First-principles data

Calculations on In2CuGeO6 (Pbca, No. 61) with r2SCAN yield an average volume per atom of 11.5 Å³ per atom.

With r2SCAN, we obtain for KAsN2 (I-42d, No. 122) an average volume per atom of 14.4 Å³ per atom.

Calculations on potassium bismuth iridium oxide (KBiIrO6) (P312, No. 149) with r2SCAN (remark: the magnetic order is undecided) yield a largest site-resolved magnetic moment of 0.93 μ_B and a magnetization of 0.00 T.

With r2SCAN+rVV10, we obtain for PtSi2As4 (P-3, No. 147) an average volume per atom of 21.0 Å³ per atom.

Calculations on barium iridium oxide (Ba3IrO5) (I4/mmm, No. 139) with r2SCAN yield a magnetization M of 0.00 Bohr magnetons per atom.

Calculations on a (112)-oriented surface of iron cobalt aluminum germanide (Fe2Co4AlGe) (P4/mmm, No. 123) with r2SCAN yield an E_surf of 2.33 J/m^2.

Calculations on Fe3RhAl4 (P4/mmm) with r2SCAN yield a largest site-resolved magnetic moment of 2.23 μ_B, a magnetization of 0.00 T, a magnitude of the spin polarization at the Fermi level of 0.00 % and an energy of the lowest non-ferromagnetic order relative to the ferromagnetic state of -74 meV per magnetic atom.

With r2SCAN, we obtain for Ge3MoN3 (P-3m1) an average volume per atom of 13.4 Å³ per atom.